Formula; Space group; System; Functional; Remark; Result
polar orthorhombic ZrO₂ with Si substituting for 3.12% of the cations; -; unstressed, a single quasi-random Zr₃₁SiO₆₄ supercell, uniform P reversal in which polar and spacer layers trade places; PBEsol; not checked against measurements; "energy barrier to polarisation reversal, ΔE_b 24.5 meV per formula unit; ΔE(reversed − initial), same dopant site occupancy 0.1 meV per formula unit; ½ΔP on switching, c-axis component 48.9 μC cm⁻²"
amorphous In-Zn oxide (In:Zn = 1:3); -; hydroxyl's H at an O vacancy holding two H (charge +2); r²SCAN; "such values missed their lab check, which had only other elements; a learned potential made the glass"; "average absolute value of C_Q(²H) across 4 sites 0.233 MHz; ²H nuclear quadrupole coupling constant C_Q (absolute value, minimum over 4 sites) 0.171 MHz; ²H C_Q magnitude (max. of 4 sites) 0.276 MHz; SD (1σ) of abs(C_Q) for ²H over 4 sites 0.048 MHz"
adsorbed AlF(CH₃CH(CH₂)CH₃)3 on the aluminum-terminated (110) surface of Al₃Ta; -; -; RPBE//rev-vdW-DF2; the same calculation in rev-vdW-DF2 missed its lab check; formation energy (reference phases: Al(s), CH₄(g), HF(g), H₂(g)) 8.02 eV
CoSi2; Fm-3m; free-standing 0.75 nm thick (110) film, 4 atomic layers, with 5 F atoms/nm² adsorbed in an ordered layer on the top face, 300 K, current along [001]; PBEsol on rescaled r2SCAN geometries; not checked against measurements; "G_ball/W (ΔE_F = -0.2 eV) 3.68 G₀/nm; G_ball/W (ΔE_F = -0.1 eV) 3.43 G₀/nm; G_ball/W (ΔE_F = +0.1 eV) 3.34 G₀/nm; G_ball/W (ΔE_F = +0.2 eV) 3.08 G₀/nm"
H/Si(001)-(2×1), H-covered everywhere but the reaction site; -; "reaction SiHCl3(g) → SiHCl2* + Cl* (dissociative adsorption; SiHCl2 goes to the Si atom and Cl to the Ga atom) at the two atoms of one dimer (bare Si and bare Ga), cell cross-section 2.36 nm² parallel to the surface"; r2SCAN+rVV10; -; "d(Si–Si) at the TS (bond formed) 2.63 Å; d(Cl–Ga) at the TS (bond formed) 2.46 Å; TS bond length of the Si–Cl bond that is cleaved 2.22 Å; lower bound on the magnitude of the imaginary frequency at the transition state 65 cm^-1"
bare Ru(0001) slab; -; "reaction Ti(NMe2)4 → C8H23N4Ti* + H* (by C-H scission; Ti(NMe2)4 = tetrakis(dimethylamido)titanium) at a full inhibitor layer of aniline (bound by aniline → C6H6N* + ½ H2; 1.9 per nm²), 1.57 nm² surface unit cell, gas-phase pressure of 10 Pa"; transition-state theory on r2SCAN+rVV10; "not checked against measurements; assumes that the H is carried off; with estimated vibrations"; "lg(r_net / s⁻¹) per site, competing pathways excluded, T = 150 °C -1.5; lg(r_net / s⁻¹) per site, competing pathways excluded, T = 250 °C -2.5; lg(r_net / s⁻¹) per site, competing pathways excluded, T = 350 °C -3.2"
F–F pair (neutral atoms, isolated); -; lowest state found, E(AB) − E(A) − E(B); scalar-relativistic Hartree-Fock; not checked against measurements; "two-body interaction energy at 0.07 Å separation 10530.1 eV; two-body interaction energy at 0.1 Å separation 6255.3 eV; two-body interaction energy at 0.125 Å separation 4380.9 eV; two-body interaction energy at 0.15 Å separation 3218.0 eV; two-body interaction energy at 0.2 Å separation 1934.7 eV; two-body interaction energy at 0.25 Å separation 1268.4 eV"
bare C54-phase TiSi₂(001); -; Al atom (bonded to 3 Cl, and to 2 Si and 2 Ti of the surface) of intact adsorbed AlCl3, areal coverage of 0.64 per square nanometer; r2SCAN ΔSCF on r2SCAN+rVV10 geometries; "its lab check passed, but had no case like this; the thin slab distorts; the surface is metastable, as it has a lower form; its calibration, in a metal, may not carry over; at best metastable, as a reacted form is lower; a bond of the surface opens"; Al 2p3/2 core-level binding energy relative to E_F (calibrated against one experimental peak) 74.37 eV
2H-tungsten diselenide; -; Zr substituting for W (Zr_W); r2SCAN+rVV10 with HSE06 band edges; -; q_min (lowest stable charge state) -2 e
CpH adsorbed on Si-terminated TiSi(210) (axes b < c < a); -; -; rev-vdW-DF2; -; "shortest C–Ti bond length between adsorbate and surface 2.33 Å; shortest C–Si bond length between adsorbate and surface 1.98 Å; longest C–C bond in the adsorbed species 1.55 Å"
amorphous GeO2; -; reaction Ge-O + H2 → Ge-H + H-O of one molecule with one Ge-O bond, at one 1.75 Å bond picked as typical, with the attacked Ge bonded to 4 O, and the leaving O to 2 Ge at an angle of 132° to the bond; rev-vdW-DF2 on r2SCAN+rVV10 geometries; "barely checked against measurements; a learned potential made the glass; probably about 0.2 eV too low, to judge by coupled cluster on molecules; reducing the cations instead may be far more favourable"; "E(TS) − E(free molecule) − E(empty glass) 1.92 eV; E_a (from the molecule's lowest state next to the bond) 2.01 eV"
pre-reaction complex of the gas-phase reaction Si(OCH₃)₃(CH₂CH₂CH₃) + Si(OH)(CH₃)(OSiH₃)₂ → Si(CH₃)(OSiH₃)₂(OSi(OCH₃)₂(CH₂CH₂CH₃)) + CH₃OH; -; "singlet; second reactant: a molecular model of a silanol beside a methyl; surface modeled: a low-k organosilicate"; ωB97X-D3(BJ); -; "H–O distance (bond formed in the reaction) 1.82 Å; Mayer bond order of the new H–O bond made by the reaction 0.04"
amorphous InGaZnO_x (In/Ga/Zn molar ratio 3/1/2); -; "O atom (bonded to 2 In, 1 Ga and 1 Zn; 2.98 Å from the defect) at interstitial H (charge +1; as a hydroxyl; nearest metals In at 2.6 Å, In at 2.7 Å, Ga at 2.9 Å, In at 3.0 Å and Ga at 3.1 Å)"; r²SCAN; "such values missed their lab check; a learned potential made the glass"; "NQCC C_Q for ¹⁷O -2.64 MHz; asymmetry parameter of the nuclear quadrupole interaction 0.17"
dangling bond of Si3≡Si• type near the Si(001)/Al₂O₃ interface; -; 0.5 Å into the Si from interface 2, the lower (001) face of Si against Al2O3, total charge 0, reaction: Si• + H2O → Si-OH + H; r²SCAN; "one path at one site in one model; the released atom ends up bonded, not free; the start was held apart, and is no minimum; the path dips below its start; not checked against measurements"; energy change from the isolated neutral dangling bond and gaseous H₂O to the initial state -0.18 eV
interstitial hydrogen in amorphous InGaZnO₄; -; H attached to both Zn (1.64 Å) and Ga (1.68 Å), 2.38 Å from the closest O, charge state q = -1; r²SCAN; "a learned potential made the glass; this method's wavenumbers just missed their lab check"; "highest H vibrational frequency in the harmonic approximation 1794 cm^-1; Bader charge of H -0.45 e"
amorphous In-Ga-O with In:Ga = 3:1; -; "O atom (bonded to 1 In and 2 Ga; 3.06 Å from the defect) at an O vacancy holding one H (charge +1; as H on metal; the missing O was bonded to 1 In and 2 Ga; nearest metals Ga at 1.8 Å, Ga at 2.2 Å, In at 2.3 Å, In at 3.2 Å and Ga at 3.2 Å)"; r²SCAN; "not checked against measurements; a learned potential made the glass; without the cell's charged background, about 0.2 eV higher per unit of positive charge; with the core hole its sign may differ"; "initial-state O 1s core-level binding energy shift relative to the O average in the defect-free film 0.08 eV; change in the atom's initial-state O 1s binding energy on introducing the defect 0.21 eV"